Calculated properties

formula & symmetry & case & theory & remark & result & lab value \\
\hline
rhombohedral GaBPAs & #160 & Ge$_\text{As}$ defect, 1 in 7 & r²SCAN & - & lattice parameter a 3.575 Å; c-axis length 18.25 Å; average bond length at the dopant site (4 nearest neighbors) 2.244 Å; atomic volume change ΔΩ/Ω$_0$ -0.763 % & - \\
monoclinic YSc$_4$AlN$_6$ & #8 & - & GGA-PBE & - & V/N 11.6 Å³/atom & - \\
tetragonal Cs$_2$SiCl$_5$F & #107 & - & GGA-PBEsol & - & ΔH$_f$ -1.91 eV/atom & - \\
rhombohedral ScAlO$_3$ & #161 & - & rigid-ion Morse (force field) & - & compression modulus 211 GPa & ScAlO3 (orthorhombic perovskite, Pnma): bulk modulus = 232 GPa (298 K) \\
orthorhombic Rh$_2$SiGe & #26 & (0 1 0) slab, 12.9 Å film & GGA-PBE & doubtful: it includes the strain energy of another functional's geometry & surface energy γ 2.12 J/m² & - \\
orthorhombic HfSn$_3$O$_8$ & #21 & neutral Hf$_\text{i}$ defect, 36-atom cell & r²SCANh & - & theoretical largest gap near E$_F$ 1.587 eV; theoretical E$_{LUMO}$ − E$_{HOMO}$ 1.454 eV & - \\
calcite-type InBO$_3$ & - & N$_\text{O}$ defect, 16.7% N & r²SCAN & - & lattice parameter a 4.895 Å; c-axis length 15.66 Å; d$_{avg}$ (doped site to nearest atom) 1.455 Å; atomic volume change ΔΩ/Ω$_0$ 2.451 % & - \\
Zr3TiCo4Sb4 & P-43m & - & r²SCAN & - & mass density 7.958 g/cm³; mean distance to the closest neighbouring atom 2.591 Å; lattice parameter a 6.018 Å; avg. distance from Ti to its 4 NNs 2.562 Å; avg. distance from Zr to its 4 NNs 2.620 Å & - \\
hexagonal WSiC$_2$ & #186 & - & PET-MAD-S 1.6 (machine-learned potential) & - & compression modulus 240 GPa & - \\
WMoTe4 & Pmn21 & - & MACE-MPA-0 (machine-learned potential) & doubtful: it includes the strain energy of another functional's geometry & ΔH$_f$ -0.18 eV/atom & - \\
TiNb & I41/amd & (110) surface, 9.1 Å film & GGA-PBEsol & - & E$_{vac}$ − E$_F$ 4.58 eV & - \\
t-ZrO$_2$ & - & (1 0 1) slab, 8.8 Å film & GGA-PBEsol & - & ionization potential 6.82 eV & - \\
cubic CaIn$_2$O$_4$ & #227 & neutral Va$_\text{Ca}$ defect, 28-atom cell & GGA-PBEsol & - & total spin moment m$_s$ of the cell 1.997 μB; max. atomic spin moment m$_s$ 0.382 μB & - \\
trigonal GeBi$_2$Sb$_2$Te$_7$ & #156 & - & rev-vdW-DF2 & - & c$_{13}$ 24.89 GPa; c$_{33}$ 45.87 GPa; c$_{44}$ 31.69 GPa & - \\
body-centered cubic Mo & - & (1 1 1) slab, 6.3 Å film & GGA-PBEsol & - & D(E) averaged from about 0.2 eV below to about 0.2 eV above E$_F$ 1.058 states/eV per atom & - \\
NaLiNb2O6 & R3 & - & SevenNet-0 (machine-learned potential) & - & ΔH$_f$ -2.46 eV/atom & - \\
theta-TaN & - & - & WC & - & D(E) averaged from about 0.2 eV below to about 0.2 eV above E$_F$ 0.035 states/eV per atom & - \\
tetragonal Ni$_2$SeTe & #99 & ultrathin sheet, 1 layer & PBE+D3(BJ) & - & ΔH$_f$ -0.01 eV/atom & - \\
TlPb & - & (11$\bar{2}$0) slab, about 10 Å thick ({110} on the underlying cubic axes), with Sn for the outermost Pb & GGA-PBE & - & theoretical bandgap 0.00 eV & - \\
ScZnAlO4 & R3m & (11-20) surface, 6.5 Å film & GGA-PBEsol & - & electron affinity 2.80 eV & - \\
tetragonal Zr$_2$TaC$_2$N & #139 & (0 0 1) slab, 6.8 Å film & r²SCAN & - & D(E) averaged from about 0.2 eV below to about 0.2 eV above E$_F$ 0.295 states/eV per atom & - \\
monoclinic BiSbBr$_6$ & #5 & - & SevenNet-0+D3(BJ) (machine-learned potential) & - & compression modulus 10 GPa & - \\
rhombohedral InGaN$_2$ & #166 & (10$\bar{1}$0) slab, 5.5 Å film & r²SCAN & doubtful: it includes the strain energy of another functional's geometry & surface energy γ 1.34 J/m² & - \\
monoclinic Bi$_4$Sb$_2$Te$_9$ & #12 & ultrathin sheet, 1 layer & PBE+D3(BJ) & - & electron affinity 4.28 eV & - \\